First-principles data

r²SCAN gives Ti5RhPd4 (space group P4/mmm, No. 123) a cell parameter a of 2.845 Å and a c lattice constant of 18.80 Å.

r²SCAN predicts that an O atom occupying a F lattice site in LiF2H (space group R-3m, No. 166) (1 of 16 replaced) has a cell parameter a of 2.933 Å, a c lattice constant of 13.24 Å, an average distance from the impurity site to its closest neighbour of 1.041 Å and a ΔV/V (per-atom volumes) of 0.510 %.

r²SCAN predicts that Ga substituting for Si (site 6 of 9) in Si (space group P21/m) (1 in 36) has a cell parameter a of 6.656 Å, a lattice parameter b of 3.830 Å, a c lattice constant of 14.81 Å, an avg. dopant–NN distance (4 neighbors) of 2.393 Å and a ΔV/V (per-atom volumes) of 0.337 %.

r²SCAN gives a Te atom occupying a Bi lattice site (site 1 of 2) in LiIrBi2O6 (space group R3, No. 146) (1 of 8 replaced) a cell parameter a of 5.599 Å, a c lattice constant of 14.00 Å, an avg. dopant–NN distance (6 neighbors) of 2.212 Å and a ΔV/V (per-atom volumes) of 0.325 %.

r²SCAN gives a Cl atom occupying a Te lattice site (site 3 of 3) in MgTe (space group R3m, No. 160) (1 of 12 replaced) a cell parameter a of 4.566 Å, a c lattice constant of 33.34 Å, an avg. dopant–NN distance (4 neighbors) of 2.694 Å and a ΔV/V (per-atom volumes) of -1.089 %.

HSE06 gives ordered Cd0.2Zn0.8Te (space group I-4, No. 82) a cell parameter a of 9.841 Å, a c lattice constant of 6.232 Å, a density ρ of 5.569 g/cc, an average nearest-neighbor distance of 2.680 Å and a shortest interatomic contact of 2.663 Å.

r²SCAN predicts that an Al atom occupying a Mg lattice site in Mg3Pd2Ag3 (space group P-62m, No. 189) (1 of 9 replaced) has a cell parameter a of 7.284 Å, a c lattice constant of 2.963 Å, an avg. dopant–NN distance (12 neighbors) of 2.851 Å and a ΔV/V (per-atom volumes) of -1.160 %.

r²SCAN predicts that an Ir atom occupying a Ta lattice site in B-Ta2O5 (with 25% iridium) has a cell parameter a of 12.82 Å, a lattice parameter b of 4.817 Å, a c lattice constant of 5.475 Å, an avg. dopant–NN distance (6 neighbors) of 1.956 Å and a ΔV/V (per-atom volumes) of -1.627 %.

r²SCAN gives a 2D sheet of CdCl2 a cell parameter a of 3.850 Å and a thickness excluding van der Waals radii of 2.887 Å.

r²SCAN predicts that an Al atom occupying a Ga lattice site in Ga2SSe2 (space group I41md, No. 109) (1 of 12 replaced) has a cell parameter a of 7.008 Å, a c lattice constant of 11.26 Å, an avg. dopant–NN distance (4 neighbors) of 2.380 Å and a ΔV/V (per-atom volumes) of -0.081 %.

PBEsol gives a Gd atom occupying a Ba lattice site in tetragonal BaWO4 (with 25% gadolinium) a cell parameter a of 5.510 Å, a c lattice constant of 12.08 Å, an avg. dopant–NN distance (8 neighbors) of 2.485 Å and a ΔV/V (per-atom volumes) of -6.999 %.

r²SCAN predicts that HfVGa (space group Imma) has a cell parameter a of 4.999 Å, a lattice parameter b of 5.264 Å and a c lattice constant of 7.477 Å.

r²SCAN predicts that Mn substituting for V (site 1 of 2) in V2CrGaO6 (space group R3) (1 in 8) has a cell parameter a of 5.004 Å, a c lattice constant of 13.67 Å, an avg. dopant–NN distance (6 neighbors) of 2.089 Å and a ΔV/V (per-atom volumes) of 0.072 %.

r²SCAN gives Si substituting for P (site 2 of 2) in Al3PSb2 (space group P3m1) (1 in 8) a cell parameter a of 4.194 Å, a c lattice constant of 20.79 Å, an avg. dopant–NN distance (4 neighbors) of 2.465 Å and a ΔV/V (per-atom volumes) of 0.310 %.

r²SCAN predicts that a Ge atom occupying a P lattice site (next to 4 In) in In4Al3P2As5 (space group Cm, No. 8) (1 of 6 replaced) has a cell parameter a of 7.176 Å, a lattice parameter b of 4.142 Å, a c lattice constant of 24.00 Å, an avg. dopant–NN distance (4 neighbors) of 2.580 Å and a ΔV/V (per-atom volumes) of 0.493 %.

r²SCAN gives NiCo2O4 (space group I41/amd, No. 141) a cell parameter a of 5.666 Å and a c lattice constant of 8.013 Å.